Within BEEF-vdW, a sheet of HgIrCl₆ (C2) (N = 2 layers) is found to have a work function Φ of 7.20 eV. A (100)-oriented surface of Rh₃NiB₂ (C2/m) (16.4 Å thick film) was studied in DFT (PBEsol), where its work function Φ equals 4.92 eV. Within DFT (PBEsol), a (010)-oriented surface of Pd₄Au₃ (Immm) (7.9 Å thick film) is found to have a work function Φ of 5.31 eV. A (110)-oriented surface of AgCu₆ (Immm) (4.2 Å thick film) was studied in DFT (PBEsol), where its work function Φ equals 4.80 eV. Within DFT (PBEsol), the point defect v_Se⁰ (site 2 of 4) in a sheet of Nb₃ReSe₈ (36-atom supercell) (remark: doubtful: the result may have an error that comes from the set-up or the analysis) is found to have a work function Φ of 5.30 eV. Within r2SCAN meta-GGA, the (010) surface of Hf3Ti2C5 (Immm) (4.5 Å film) (remark: doubtful) is found to have a work function Φ of 3.17 eV. Within WC, the (11-20) surface of AuAg (P-6m2) (7.1 Å film) is found to have a work function Φ of 4.75 eV. Within sX-LDA, a (100)-oriented surface of Y₂AuSi₂ (P4/mbm) (13.6 Å thick film) is found to have a work function Φ of 3.21 eV.